Formula; Symmetry; Method; Remark; Highest phonon wavenumber at q = 0 (without LO–TO splitting) [1/cm]
Ag3Zr6TiHf2; #65; DFT-PBEsol; without LO-TO splitting; 208
Sr4BiAs; Cmcm; DFT-PBEsol; without LO-TO splitting; 158
InCaSiH; #156; DFT-HSE06; without LO-TO splitting; 1154
AlGa2Hf; #139; DFT-PBEsol; without LO-TO splitting; 336